Computed values

With PBEsol, we obtain for MnO$_8$Sn$_2$Ta (space group Imm2, no. 44) (remark: doubtful: the cell isn't fully relaxed) a density of states within about 0.4 eV of the Fermi level of 0.153 states/eV per atom, a spin polarisation near the Fermi level of 72.08 %, a highest zone-centre vibration of the computed cell of 793.9 cm⁻¹, a largest spin moment on one atom of 3.494 μB and an energy relative to the Cmmm order of -7.184 meV/atom. Calculations on CoPd$_3$Ti$_8$ (space group P4/mmm, no. 123) (under biaxial strain of +2% in the (110) plane) with r2SCAN yield a density of states within about 0.4 eV of the Fermi level of 0.721 states/eV per atom, a spin polarisation near the Fermi level of 2.56 % and a largest spin moment on one atom of 1.216 μB. Calculations on Pb$_2$S$_5$Se$_3$W$_2$ (space group P3m1, no. 156) with rev-vdW-DF2 yield a density of states within about 0.4 eV of the Fermi level of 0.522 states/eV per atom. With optB88-vdW, we obtain for AlAs$_3$GaIn$_4$N$_3$ (space group Cm, no. 8) (10 GPa) a density of states within about 0.4 eV of the Fermi level of 0.155 states/eV per atom.